DFT results

Sr5CaSn10 [Amm2] was studied in PBEsol, where its E_form equals -0.6 eV per atom.
PtNi3 [P63/mmc] was studied in MACE-MPA-0 (machine-learned potential), where its E_form equals 0.0 eV per atom.
Ni4Pt2Pd2Co [Imm2] was studied in PET-OMat-S (machine-learned potential), where its E_form equals 0.0 eV per atom.
Li8AuCu [I41/a] was studied in optB86b-vdW (remark: doubtful: it includes the strain energy of another functional's geometry), where its E_form equals -0.1 eV per atom.
NiCo4Rh2Ir [I4/mmm] was studied in r2SCAN, where its E_form equals 0.0 eV per atom.
Sn4BiTe5 [I4/m] was studied in r2SCAN, where its E_form equals -0.2 eV per atom.
Within r2SCAN, YMo4Cu3O12 [Im-3] is found to have an E_form of -1.8 eV per atom.
Within r2SCAN, WMo2CrC4 [Imm2] is found to have an E_form of -0.1 eV per atom.